Simulation summary

Within r2SCAN+rVV10, Ba7Ag2Bi (space group Cmc21) is found to have a volume of 46.6 Å³/atom.